Simulation summary

Formula & System & Functional & Remark & Result \\
\hline
CH$_2$CCH* → CH$_2$* + CHC* on Si-terminated RhSi(011) (MnP-type, b < a < c) & - & rev-vdW-DF2 & - & C···C distance in the TS, breaking bond 2.01 angstrom; magnitude of the TS imaginary frequency with the slab atoms held fixed 381 cm^-1; q$_{Bader}$(ads) at the TS -1.48 e; zero-point vibrational energy correction to the forward reaction barrier -0.10 eV \\
the gas-phase dissociative ionization e⁻ + NiOBr → NiBr⁺ + O + 2 e⁻ & - & PBE0-D3(BJ)//ωB97X-D3(BJ) & not checked against measurements; a ground state's spin is unsure & E$_{th}$ (thermochemical, 0 K) 12.22 eV \\
Si(100)-(2×1), with one OH and one H on each dimer, and every OH on the same side of the row & reaction O-H* + MoO2Cl2 → O-MoOCl2(OH)*, 1.18 nm² cell, gas at 10 Pa & transition-state theory on HSE06-D3(BJ)//r2SCAN+rVV10 & r2SCAN+rVV10 missed its lab check on sticking probabilities; a higher saddle may lie on the way; an unconfirmed saddle; from a constrained structure, not a true saddle; with estimated vibrations & base-10 logarithm of the unimolecular rate constant from the adsorbed state in s⁻¹ at 250 °C 1.6 \\
gas-phase reaction Y(dmae)3 → Y(dmae)2 + dmae & dmae: 2-dimethylaminoethoxo & PBE0-D3(BJ) & not checked against measurements; the functionals disagree widely & ΔH$_{diss}$(298 K) of the bond 500.8 kJ mol⁻¹; ΔrS(298 K, 1 bar) 219 J/(mol K) \\